Computed values

Calculations on TaRuIrGa (I-4m2) with DFT-r2SCAN yield a reflectivity (450 nm) of 53 %, a reflectivity (550 nm) of 49 %, a reflectivity (633 nm) of 49 % and a reflectivity (650 nm) of 49 %.